Calculated properties

We ran r2SCAN on an O atom (bonded to 2 Ga and 1 Zn at 1.84 to 2.00 Å) in amorphous mixed oxide of indium, gallium and zinc in the atomic proportions 1:3:2 (no defects, quench #3) (remark: such values missed their lab check; a learned potential made the glass) and found that its oxygen-17 quadrupolar coupling C_Q is 4.54 MHz and its η (EFG) is 0.79. When an O atom (bonded to 3 In and 1 Ga at 1.84 to 2.56 Å) in a-InGaZnO4 model prepared by cooling at 270 K/ps (no defects, quench #1) is calculated with HSE06 on r2SCAN geometries (remark: such values missed their lab check; a learned potential made the glass), the oxygen-17 quadrupolar coupling C_Q is 2.87 MHz. We ran LAK on r2SCAN geometries on an O atom (neighbours In at 2.10 Å (which has 6 O), In at 2.11 Å (6 O), Zn at 2.20 Å (4 O), Zn at 2.22 Å (4 O); 2.58 Å from the defect) at interstitial H (charge -1; as H on metal; nearest metals Zn at 1.7 Å, Zn at 1.8 Å, Zn at 1.9 Å, In at 3.3 Å and In at 3.3 Å) in amorphous mixed oxide of indium, gallium and zinc in the atomic proportions 5:1:3 (remark: such values missed their lab check; a learned potential made the glass; usually not the lowest form at this charge; the sign means little, as η is near 1) and found that its oxygen-17 quadrupolar coupling C_Q is -3.61 MHz and its η (EFG) is 0.95. We ran r2SCAN on an O atom (bonded to 4 In; 3.66 Å from the defect) at interstitial H (charge -1; as a hydroxyl; nearest metals Zn at 2.0 Å, In at 2.4 Å, In at 2.7 Å, In at 2.7 Å and In at 3.0 Å) in amorphous In-Zn mixed oxide with a molar In-to-Zn ratio of 1:1 (remark: such values missed their lab check; a learned potential made the glass; metals trap two of the electrons, and in HSE06 such forms are almost never as stable as charge +1) and found that its oxygen-17 quadrupolar coupling C_Q is 2.44 MHz and its η (EFG) is 0.57. When an O atom (bonded to 3 In; 3.66 Å from the defect) at an O vacancy holding two H (charge 0; as two H on metals; the missing O was bonded to 2 In and 2 Zn; nearest metals In at 2.1 Å, Zn at 2.2 Å, Zn at 2.3 Å, In at 2.3 Å and Zn at 3.3 Å) in amorphous In-Zn mixed oxide with a molar In-to-Zn ratio of 2:1 is calculated with LAK on r2SCAN geometries (remark: such values missed their lab check; a learned potential made the glass), the oxygen-17 quadrupolar coupling C_Q is 3.66 MHz. When an O atom (bonded to 2 In and 1 Ga at 1.83 to 2.31 Å) in amorphous In-Ga-Zn oxide (In:Ga:Zn = 3:2:1) (defect-free, quenched sample 2) is calculated with HSE06 on r2SCAN geometries (remark: such values missed their lab check; a learned potential made the glass), the oxygen-17 quadrupolar coupling C_Q is 4.60 MHz. We ran LAK on r2SCAN geometries on an O atom (of a hydroxyl; neighbours Zn at 1.94 Å (which has 4 O), Zn at 2.22 Å (5 O), In at 2.26 Å (6 O); H at 0.991 Å; 0.99 Å from the defect) at interstitial H (charge +1; as a hydroxyl; nearest metals Zn at 2.2 Å, Zn at 2.3 Å, Zn at 2.4 Å, In at 2.8 Å and In at 2.9 Å) in amorphous mixed oxide of indium, gallium and zinc in the atomic proportions 5:1:6 (remark: such values missed their lab check; a learned potential made the glass; the sign means little, as η is near 1) and found that its oxygen-17 quadrupolar coupling C_Q is -4.59 MHz and its η (EFG) is 0.90. When an O atom (bonded to 3 In; 2.94 Å from the defect) at an O vacancy (charge +2; the missing O was bonded to 3 In; nearest metals In at 2.3 Å, In at 2.5 Å, In at 3.0 Å, In at 3.2 Å and In at 3.5 Å) in amorphous mixed oxide of indium, gallium and zinc in the atomic proportions 10:1:1 is calculated with HSE06 on r2SCAN geometries (remark: such values missed their lab check; a learned potential made the glass), the oxygen-17 quadrupolar coupling C_Q is 5.47 MHz. We ran HSE06 on r2SCAN geometries on an O atom (bonded to 4 In; 3.50 Å from the defect) at interstitial H (charge -1; as H on metal; nearest metals In at 1.8 Å, In at 2.0 Å, In at 2.5 Å, In at 3.3 Å and In at 3.7 Å) in amorphous In2O3 (remark: such values missed their lab check; a learned potential made the glass; usually not the lowest form at this charge; the sign means little, as η is near 1) and found that its oxygen-17 quadrupolar coupling C_Q is 2.06 MHz. When an O atom (bonded to 1 In and 3 Zn; to 1 In, 1 Ga and 2 Zn without the defect; 3.92 Å from the defect) at an O vacancy holding two H (charge +2; as one H on metal and a hydroxyl; the missing O was bonded to 1 In, 1 Ga and 2 Zn; nearest metals Ga at 1.8 Å, Zn at 2.1 Å, In at 2.5 Å, Zn at 2.9 Å and Zn at 3.5 Å) in amorphous mixed oxide of indium, gallium and zinc in the atomic proportions 4:2:3 is calculated with HSE06 on r2SCAN geometries (remark: such values missed their lab check; a learned potential made the glass; the sign means little, as η is near 1), the oxygen-17 quadrupolar coupling C_Q is -1.99 MHz. When an O atom (bonded to 2 In, 1 Ga and 1 Zn at 1.90 to 2.35 Å) in amorphous mixed oxide of indium, gallium and zinc in the atomic proportions 3:1:1 (no defects, quench #2) is calculated with HSE06 on r2SCAN geometries (remark: such values missed their lab check; a learned potential made the glass), the oxygen-17 quadrupolar coupling C_Q is 2.68 MHz. We ran r2SCAN on an O atom (bonded to 3 In and 1 Zn at 2.07 to 2.28 Å) in amorphous In-Zn oxide (In:Zn = 5:1) (defect-free, quenched sample 2) (remark: such values missed their lab check; a learned potential made the glass) and found that its oxygen-17 quadrupolar coupling C_Q is 3.43 MHz and its η (EFG) is 0.69. When an O atom (bonded to 2 Ga and 1 Zn at 1.82 to 1.95 Å) in amorphous In-Ga-Zn oxide (In:Ga:Zn = 1:3:6) (defect-free, quenched sample 4) is calculated with HSE06 on r2SCAN geometries (remark: such values missed their lab check; a learned potential made the glass), the oxygen-17 quadrupolar coupling C_Q is 5.86 MHz. When an O atom (bonded to 1 In and 3 Zn at 1.96 to 2.32 Å) in amorphous In-Zn mixed oxide with a molar In-to-Zn ratio of 1:3 (no defects, quench #2) is calculated with r2SCAN with semicore states (remark: such values missed their lab check; a learned potential made the glass), the oxygen-17 quadrupolar coupling C_Q is -2.14 MHz. When an O atom (neighbours Ga at 1.87 Å (which has 4 O), In at 2.15 Å (6 O), In at 2.19 Å (6 O); 3.26 Å from the defect) at an O vacancy (charge +2; the missing O was bonded to 1 In and 2 Ga; nearest metals Ga at 1.8 Å, In at 2.3 Å, Ga at 2.7 Å, Ga at 2.8 Å and In at 3.2 Å) in amorphous In-Ga oxide (In:Ga = 1:1) is calculated with r2SCAN (remark: such values missed their lab check; a learned potential made the glass; includes a lasting rearrangement of the glass), the oxygen-17 quadrupolar coupling C_Q is 3.53 MHz and the η (EFG) is 0.47. When an O atom (bonded to 2 In, 1 Ga and 1 Zn; 3.75 Å from the defect) at interstitial H (charge -1; as a hydroxyl; nearest metals Zn at 2.5 Å, Zn at 2.5 Å, Zn at 2.5 Å, Ga at 3.2 Å and Ga at 3.2 Å) in amorphous mixed oxide of indium, gallium and zinc in the atomic proportions 1:2:1 is calculated with LAK on r2SCAN geometries (remark: such values missed their lab check; a learned potential made the glass; metals trap two of the electrons, and in HSE06 such forms are almost never as stable as charge +1; includes a lasting rearrangement of the glass), the oxygen-17 quadrupolar coupling C_Q is 2.02 MHz. We ran LAK on r2SCAN geometries on an O atom (neighbours Ga at 1.88 Å (which has 4 O), Ga at 1.89 Å (4 O), Ga at 1.95 Å (5 O); 1.97 Å from the defect) at an O vacancy (charge +2; the missing O was bonded to 2 Ga; nearest metals Ga at 2.4 Å, Ga at 2.7 Å, Ga at 3.0 Å, Ga at 3.3 Å and Ga at 3.5 Å) in Ga2O3 with an amorphous structure (remark: such values missed their lab check; a learned potential made the glass) and found that its oxygen-17 quadrupolar coupling C_Q is 5.98 MHz and its η (EFG) is 0.41. When an O atom (bonded to 4 Zn; to 3 Zn without the defect; 3.12 Å from the defect) at an O vacancy holding two H (charge +2; as one H on metal and a hydroxyl; the missing O was bonded to 4 Zn; nearest metals Zn at 2.0 Å, Zn at 2.3 Å, Zn at 2.3 Å, Zn at 2.3 Å and Zn at 3.5 Å) in amorphous mixed oxide of indium, gallium and zinc in the atomic proportions 1:1:4 is calculated with LAK on r2SCAN geometries (remark: such values missed their lab check; a learned potential made the glass), the oxygen-17 quadrupolar coupling C_Q is -3.79 MHz.